| crystal | system | functional | remark | result |
|---|---|---|---|---|
| MoSSe bilayer sliding from AbA BcB to AbA CaC stacking, lower layer Se-Mo-S and upper layer S-Mo-Se from the bottom | 8 GPa out-of-plane compression, bottom-to-top site notation, anions capitalized | rev-vdW-DF2 | not checked against measurements; sensitive to the choice of valence shells | sliding energy barrier 62.12 meV per unit cell; E_barrier/A for interlayer sliding 6.885 meV Å⁻²; maximum interlayer shear stress 1841 MPa |
| parallel MoSi₂N₄ bilayer with the top layer sliding from AbBcBbA BcCaCcB to AbBcBbA CaAbAaC stacking | 2 GPa out-of-plane compression, bottom-to-top site notation, anions capitalized | optB86b-vdW | not checked against measurements; this method probably binds layers somewhat too strongly | sliding energy barrier 18.64 meV per unit cell; E_barrier/A for interlayer sliding 2.554 meV Å⁻² |
| parallel bilayer GaS sliding from the AbbA BccB to the AbbA CaaC configuration | 4 GPa out-of-plane compression, bottom-to-top site notation, anions capitalized | optB86b-vdW | not checked against measurements; this method probably binds layers somewhat too strongly | sliding energy barrier 43.36 meV per unit cell; E_barrier/A for interlayer sliding 3.881 meV Å⁻² |
| a bilayer of WSSe (Se-W-S from the bottom) on WSSe (S-W-Se from the bottom) sliding from AbA BcB to AbA CaC stacking | under a vertical pressure of 8 GPa, sites lettered from the bottom, anions in capitals | optB86b-vdW | not checked against measurements; sensitive to the choice of valence shells | sliding energy barrier 59.82 meV per unit cell; E_barrier/A for interlayer sliding 6.614 meV Å⁻²; maximum interlayer shear stress 1776 MPa |